| Crystal | Case | Functional | Remark | Result |
|---|---|---|---|---|
| α-cristobalite SiO2(101) with 4.9 single Si-OH groups per nm² | reaction O-Mo(NtBu)2(NMe2)* + H2S → O-Mo(NtBu)2(SH)* + HNMe2 (co-reactant's ligand exchange; following O-H* + Mo(NtBu)2(NMe2)2 → O-Mo(NtBu)2(NMe2)* + HNMe2; the grafted Mo is bonded to one O of the surface), 1.63 nm² cell | ωB97M-V//r²SCAN+rVV10 | not checked against measurements | E_ads of the unreacted molecule (negative = bound) -0.41 eV; ΔE_rxn from the separated reactants to the separated products 0.00 eV; energy of reaction from isolated reactants to isolated products, at the best site identified -0.27 eV; reaction energy from separated reactants to adsorbed products, before desorption -0.45 eV; desorption energy of the volatile product 0.44 eV |
| clean silicon (001) surface with a 2×1 reconstruction | reaction Si2H6(g) → Si2H5* + H* (dissociative adsorption; Si2H5 goes to the Ge atom and H to the Si atom) at the two atoms of one dimer (bare Si and bare Ge), 2.36 nm² cell | RPBE//r²SCAN+rVV10 | not checked against measurements | E_ads of the unreacted molecule (negative = bound) 0.11 eV; reaction energy relative to the separated reactants -1.21 eV |
| Si(100)-(2×1), with one H on each dimer atom | reaction Si-H* + Si(nPr)(OMe)3 → Si-Si(nPr)(OMe)2* + MeOH (ligand exchange on a hydrogen-ended surface), 1.18 nm² cell | HSE06-D3(BJ)//r²SCAN+rVV10 | not checked against measurements | E_ads of the unreacted molecule (negative = bound) -0.63 eV; ΔE_rxn from the separated reactants to the separated products 0.30 eV; reaction energy from separated reactants to adsorbed products, before desorption -0.01 eV; desorption energy of the volatile product 0.32 eV |
| (0001) face of 4H-SiC with one fluorine atom bonded to every surface silicon atom | etch step (*C)3SiF + H(g) → (*C)2SiHF + *C• (H• breaking the Si-C back bond, from the Si side), 0.98 nm² cell | RPBE//r²SCAN+rVV10 | not checked against measurements; on the hexagonally stacked one of this polytype's two terraces | adsorption energy ΔE_ads of the unreacted species (more negative = more strongly bound) 0.03 eV; reaction energy from separated reactants to product 1.16 eV |